Computed values

Task: estimate the r²SCAN result for Sr2Zr3O8 (C2/m).
Answer: average volume per atom 15.4 Å³/atom

Task: estimate the r²SCAN result for Pt2B (R3m).
Answer: average volume per atom 12.8 Å³/atom

Task: estimate the PBEsol result for Sc4Mo12N21 (Cm).
Answer: average volume per atom 10.2 Å³/atom

Q: What does r²SCAN give for RbTa3Mo6Si18N36 (Amm2)?
A: The average volume per atom is 13.0 Å³/atom.

Q: What does r2SCAN+rVV10 give for MgBeC (P4/nmm)?
A: The average volume per atom is 9.0 Å³/atom.

Task: estimate the r2SCAN+D4 result for ZrAs3 (P21/m).
Answer: average volume per atom 20.0 Å³/atom

Q: What does revTPSS give for Ta7B2C6 (P-3m1)?
A: The average volume per atom is 10.6 Å³/atom.

Q: What does r2SCAN+U give for Rh2WO6 (P42/mnm)?
A: The average volume per atom is 10.8 Å³/atom.

Q: What does r²SCAN give for Tm3Ni6Zn2 (Im-3m)?
A: The average volume per atom is 15.2 Å³/atom.

Task: estimate the r²SCAN result for AgAu3Sc4O8 (P2/m).
Answer: average volume per atom 13.8 Å³/atom

Task: estimate the r²SCAN result for RbPd3GeSi (Ima2).
Answer: average volume per atom 18.9 Å³/atom

Q: What does r²SCAN give for Li8Th3ZrTe12 (P2)?
A: The average volume per atom is 29.1 Å³/atom.

Q: What does r²SCAN give for TiNb3Al8 (I4/mmm)?
A: The average volume per atom is 15.9 Å³/atom.

Task: estimate the r2SCANh result for Zn16PbSn15As8P24 (P1).
Answer: average volume per atom 23.2 Å³/atom

Q: What does r2SCAN+rVV10 give for CdZn2MnN16H32Cl8 (P2/m)?
A: The average volume per atom is 9.5 Å³/atom.

Q: What does r²SCAN give for YHfSb (I4/mmm)?
A: The average volume per atom is 25.0 Å³/atom.

Task: estimate the HSEsol result for Zn16Ge15Sb32Po (P-4).
Answer: average volume per atom 28.3 Å³/atom

Task: estimate the r²SCAN result for Hf10Ge4Si8SbTe (Pmm2).
Answer: average volume per atom 17.9 Å³/atom

Q: What does r²SCAN give for CdIn15O24 (R-3)?
A: The average volume per atom is 13.2 Å³/atom.

Task: estimate the r²SCAN result for La2Nb3C5 (Pmmn).
Answer: average volume per atom 15.3 Å³/atom

Q: What does r2SCAN+rVV10 give for Sr4BiO7 (P21)?
A: The average volume per atom is 16.0 Å³/atom.

Task: estimate the r²SCAN result for Ni13Pd2 (P-1).
Answer: average volume per atom 11.3 Å³/atom

Q: What does HSEsol give for CuZn23Mo7TcN32 (Cm)?
A: The average volume per atom is 11.8 Å³/atom.

Q: What does r²SCAN give for Hf7N8 (Fm-3m)?
A: The average volume per atom is 12.2 Å³/atom.